Simulation summary

Ba2TaO4 in I4/mmm, tetragonal, V(Ta)^{0}, 35-atom cell, from the pure elements by hybrid DFT (HSE06) (remark: doubtful: it includes the strain energy of another functional's geometry) => defect formation energy -1.65 eV
Cu2MnGeS4 in Fmm2, orthorhombic by optPBE-vdW => net moment 0.62 μB per atom
Ba4CaF10 in I4/m, tetragonal by r2SCAN+D3(BJ)-ATM => calculated widest gap near the Fermi level 7.373 eV, calculated gap between filled and empty levels 7.373 eV
Fe2CoNi3 in P-3m1, (10-10) surface, 6.4 Å film by DFT (PBEsol) => density of states within about 0.2 eV of the Fermi level 1.128 states/eV per atom, spin polarisation near the Fermi level -73.08 %, largest spin moment on one atom 2.860 μB
Y4TaN5 in I4, tetragonal, As(N) (6-fold site), 1 in 20 by DFT (r2SCAN) => lattice constant a 7.584 Å, lattice constant c 4.937 Å, mean distance from the doped site to its 6 nearest neighbours 2.611 Å, change in volume per atom 3.723 %
W4C3Si in P6_3/mmc, hexagonal, In(Si), 16.7% In by hybrid DFT (HSE06) => density of states within about 0.4 eV of the Fermi level 0.385 states/eV per atom
PdCuZnAl in P4mm, tetragonal, (110) slab, 12.9 Å film by rev-vdW-DF2 => work function 4.90 eV
Ca2MnI6, Br(I) in a sheet, 1 in 24 by hybrid DFT (HSE06) => calculated widest gap near the Fermi level 4.319 eV, calculated gap between filled and empty levels 4.319 eV, net spin moment of the cell 20 μB, largest spin moment on one atom 4.724 μB
Nb2Ge in I4/mcm, tetragonal, Zr(Nb), 1 in 16 by rev-vdW-DF2 (remark: doubtful: it includes the strain energy of another functional's geometry) => substitution energy -0.61 eV
ZrVSb, thin film exposing the (100) face, about 8 Å thick (on the ordered crystal's own axes), with Bi for the outermost Sb by DFT (r2SCAN) (remark: doubtful) => spin polarisation near the Fermi level -23.13 %, largest spin moment on one atom 2.362 μB
Hf3Zr3GaBi2 in P-62m, hexagonal by LAK (remark: doubtful: it includes the strain energy of another functional's geometry) => energy of mixing from Hf6GaBi2 and Zr6GaBi2 in the P-62m structure -53.29 meV/atom
AgCu2 in I4/mmm, tetragonal, (110) slab, 7.7 Å film by hybrid DFT (HSE06) => calculated band gap 0.00 eV
Ir2AuSi2 in I4/mmm, tetragonal, (101) slab, 3.5 Å film by optB88-vdW => work function 4.42 eV
La5NS4 in I4/mmm, tetragonal, (110) slab, 5.7 Å film by hybrid DFT (HSE06) => density of states within about 0.2 eV of the Fermi level 0.324 states/eV per atom
Li2HfCl6 in R-3, sheet, 3 layers by r2SCAN+D3(BJ)-ATM => electron affinity 3.78 eV
Ti4Nb3 in P21/m, neutral Ti vacancy (site 2 of 4), 28-atom cell by DFT (r2SCAN) => mean outward shift of the defect site's first shell of neighbours -0.112 Å, largest shift of a host atom 0.711 Å
Mn5Si3-type Y5Si3, Pb(Y) (8-fold site), 1 in 30 by hybrid DFT (HSE06) => density of states within about 0.4 eV of the Fermi level 0.430 states/eV per atom
K2B2ZrO6 in R-3m, rhombohedral, Cs(K), 1 in 8 by SevenNet-l3i5 (machine-learned potential) => substitution energy 0.56 eV
β-MoNi4, (101) slab, 6.0 Å film by r2SCAN+SOC (remark: doubtful: it includes the strain energy of another functional's geometry) => surface energy 3.05 J/m²
wurtz-stannite Ag2CdGeS4 by PET-OMAD-S+D3(BJ) (machine-learned potential) => volume 21.5 Å³ per atom
MgAu2F8 in C2/m, monoclinic, S(F) (site 1 of 3), 1 in 24 by rVV10 => net spin moment of the cell 1 μB, largest spin moment on one atom 0.602 μB
NaCdSbS3 in C2/c, monoclinic, (001) slab, 16.5 Å film by HISS (remark: doubtful: it includes the strain energy of another functional's geometry) => surface energy 0.10 J/m²
MgCdS2, thin film exposing the (010) face, about 13 Å thick, with Zn for the outermost Mg by HISS => calculated smallest direct gap 1.622 eV
Ti3MoC4 in I4/mmm, tetragonal, (100) slab, 8.6 Å film by DFT (r2SCAN) => work function 4.01 eV